Calculated properties

r2SCAN meta-GGA run on In-Ga-O in the amorphous phase (In:Ga at. ratio 1:1), Ga atom (neighbours O at 1.87, 1.88, 1.88, 1.93 and 2.11 Å; nearest metal Ga at 3.12 Å; 5.09 Å from the defect) at an O vacancy holding one H (charge 0; as H on metal; the missing O was bonded to 3 In and 1 Ga; nearest metals In at 1.6 Å, Ga at 2.2 Å, In at 2.3 Å, In at 3.3 Å and Ga at 3.6 Å) (remark: a learned potential made the glass; this form is never the stable one in HSE06) finished: Ns↑ − Ns↓ in the atom's PAW sphere = 0.001 electrons, p-projected spin density integrated over the atomic PAW sphere = 0.002 electrons, d-orbital spin population in the atom's PAW sphere = 0.001 electrons
r2SCAN meta-GGA run on amorphous In-Ga-Zn oxide (In:Ga:Zn = 2:1:1), O atom (neighbours Ga at 1.90 Å (which has 4 O), In at 2.11 Å (4 O), In at 2.17 Å (5 O); 2.44 Å from the defect) at an O vacancy (charge +1; the missing O was bonded to 3 In and 1 Zn; nearest metals In at 2.1 Å, Zn at 2.2 Å, In at 2.3 Å, In at 2.5 Å and Ga at 3.3 Å) (remark: not checked against measurements; a learned potential made the glass; it may ionize in a larger cell; this form is never the stable one in HSE06) finished: ¹⁷O a_iso = -95.0 MHz, smallest-magnitude principal value of the ¹⁷O hyperfine tensor = -90.0 MHz, intermediate-magnitude principal value of the ¹⁷O hyperfine tensor = -91.0 MHz, ¹⁷O HFC tensor principal value of greatest magnitude = -105 MHz
r2SCAN+rVV10 run on amorphous Al2O3 with 7.2 F per nm², reaction F* + MoOCl4 → Cl* + MoOFCl3, 1.11 nm² cell (remark: one patch of a glass that a learned potential made; the slab has a lower form) finished: r(Cl–Al) for the bond formed, product structure = 2.11 Å
DFT-LDA run on Zn/Si co-substituted wurtzite AlN with cation-site fractions of 25% Zn and 25% Si, cell relaxed to zero stress, single Al₂₄Zn₁₂Si₁₂N₄₈ SQS, all units switched together via the layered hexagonal phase (remark: not checked against measurements) finished: polarization reversal barrier = 354.7 meV per formula unit, total energy change on polarization reversal with the dopant configuration frozen = 9.7 meV per formula unit, switched charge density along c divided by two (Ps) = 141.6 μC cm⁻²
optB88-vdW//rev-vdW-DF2 run on splitting of surface-bound Si₃H₈ into surface-bound SiH₃SiHSiH₃ and H on the Ni/Si-terminated (111) face of NiSi already carrying 2.6 adsorbed silicon atoms per square nanometer, slab area 1.16 × 10⁻¹⁴ cm² per cell (remark: the same calculation in rev-vdW-DF2 missed its lab check on clean surfaces' barriers) finished: barrier height from the adsorbed reactant to the transition state = 0.28 eV, reverse activation energy relative to the separately adsorbed products = 1.09 eV, energy of the activated complex relative to the reactant in the gas phase = -0.35 eV
r2SCAN meta-GGA run on diamond cubic elemental silicon (Fd3̄m, No. 227), Se substitutional next to a H interstitial (Se_{Si}–Hᵢ), charge 0, C3v symmetry, atom: the defect's H, with 1 Si as neighbours (remark: a nearby empty level may soften the modes too much) finished: largest principal self-force constant with all other atoms frozen = 13.6 eV/Å², middle eigenvalue of the on-site force-constant matrix with all other atoms held fixed = 2.35 eV/Å², self-force constant along the softest principal axis with the rest of the lattice frozen = 2.35 eV/Å²
LAK on r2SCAN geometries run on amorphous-phase InGaZnO₄, O atom (bonded to 1 In, 1 Ga and 2 Zn; 3.73 Å from the defect) at interstitial H (charge -1; as a hydroxyl; nearest metals Zn at 2.2 Å, Zn at 2.3 Å, Ga at 2.4 Å, In at 2.7 Å and In at 3.0 Å) (remark: such values missed their lab check; a learned potential made the glass; it may ionize in a larger cell; metals trap two of the electrons, and in HSE06 such forms are almost never as stable as charge +1; includes a lasting rearrangement of the glass) finished: electric quadrupole coupling constant C_Q of the O-17 nucleus = 2.54 MHz
HSE06 hybrid DFT run on ordered Hf₀.₅Zr₀.₅O₂ (Pc, No. 7), Hf vacancy (VHf), polar orthorhombic phase, Hf and Zr in alternate (001) planes, charge -3, spin 1/2, about C1 symmetry, nucleus: Zr with 7 O at 2.03 to 2.31 Å, 4.14 Å from the atom with the most spin (remark: this charge is never the stable one) finished: quadrupolar coupling constant of ⁹¹Zr = 23.6 MHz, asymmetry parameter η = 0.27, Voronoi spin population of the atom = 0.007 electrons, Ns↑ − Ns↓ in the atom's PAW sphere = 0.002 electrons, p-projected spin magnetization within the atom's PAW sphere = 0.002 electrons, d-orbital spin population in the atom's PAW sphere = 0.003 electrons
r2SCAN+rVV10//rev-vdW-DF2 run on zirconium disilicide (Cmcm, No. 63), (1 1 0) slab, outer planes as cut: Zr/Si/Si/Si at depths of 0.0/0.5/1.2/1.6 Å, axes: 3.7 × 14.8 × 3.7 Å (remark: not checked against measurements) finished: specific surface energy = 2.09 J/m^2
ωB97X-D3(BJ) run on gaseous NbF3Cl2, name: dichlorotrifluoroniobium finished: minimum F-Nb-F angle = 87 deg, largest F–Nb–F bond angle = 175 deg
r2SCAN + T-matrix and Boltzmann transport run on zinc-blende Ge₀.₅Si₀.₅, Mn dopant on a Si site (MnSi), 1×10²⁰ neutral defects per cm³, each with 3 unpaired electrons, host modeled as ordered (remark: this method missed its lab check; leaves out scattering by the defect's spin or reorientation; rough, as its electronic state depends on the k-points; the real, disordered material conducts heat much less well; sensitive to a small gap between the defect's levels) finished: lattice thermal conductivity suppression (1 − κL/κL,0) at room temperature = 78 %, defect-induced thermal resistivity at room temperature = 27 m K/kW
B3LYP-D4/C-PCM with 12 explicit outer waters run on neutral complex [HfCl(OH)₃(H₂O)₂] in water, octahedral, S = 0 finished: average bond distance r(Hf–Cl) = 2.569 Å, average Hf–OH bond length = 2.022 Å, mean hafnium–oxygen distance for inner-sphere water ligands = 2.283 Å, count of donated hydrogen bonds to outer-sphere water = 6, number of hydrogen bonds accepted from outer-sphere water molecules = 5